At the DFT (r2SCAN) level, Ge_Sn in intermetallic AgCu₄Sn (space group F-43m) (1 out of 4) shows a unit cell dimension a of 6.954 Å, a ⟨d⟩ from the doped site to its 16 NNs of 2.896 Å and a per-atom volume change ΔV/V_0 of -1.054 %.